Calculated properties

## Li5NI2 (Immm)
PBEsol results
formation energy: -0.93 eV/atom

## ordered PbHg2S0.5Se2.5 (P3m1)
PBEsol results
theoretical electronic band gap: 0.00 eV

## SrMnSn3 (Pm-3m), lattice parameters set to SrMnGa3 values
HSE06 results
theoretical electronic band gap: 0.00 eV

## AgInSn (F-43m)
LDA results
elastic stiffness coefficient c44: 13.37 GPa
VRH Poisson's ratio: 0.415
aggregate compressional wave velocity VP: 3.359 km/s
polycrystalline transverse sound velocity: 1.282 km/s
elastic Debye temperature θD: 151.1 K

## Rh3Cd2In (P4/mmm)
PBEsol results
D(E) averaged from about 0.2 eV below to about 0.2 eV above EF: 0.474 states/eV per atom
Hill shear modulus: 66.72 GPa
isotropic Young's modulus in the Voigt–Reuss–Hill (VRH) scheme: 176.6 GPa
elastic stiffness coefficient c11: 214.5 GPa
elastic stiffness coefficient c12: 144.7 GPa
elastic stiffness coefficient c13: 142.9 GPa

## Pb5CdS3Te3 (P3m1)
evGW0@r2SCAN results
strong-absorption onset (α = 10 μm⁻¹): 1.654 eV
reflectivity R(λ = 589 nm): 50.94 %
RI at 589 nm: 5.546
k (589 nm): 1.537
RI at 193 nm: 1.188
k (193 nm): 1.578

## MnAu4Mg3 (I4/mmm)
r²SCAN results
cell volume per atom: 17.2 Å³ per atom

## In2BiSe (Imma)
PET-OMat-S (machine-learned potential) results
Hill shear modulus: 14.54 GPa
isotropic Young's modulus in the Voigt–Reuss–Hill (VRH) scheme: 39.41 GPa
maximum phonon frequency at Γ (simulation cell): 131.8 cm^-1
energy difference ΔE with respect to the C2/m ordered configuration: 18.04 meV per atom
VRH Poisson's ratio: 0.355
aggregate compressional wave velocity VP: 2.953 km/s